Calculated properties

| Crystal | Symmetry | Method | Average volume per atom [Å^3/atom] |
|---|---|---|---|
| tetragonal PbAl2SnO6 | P4/mmm | mBEEF | 10.3 |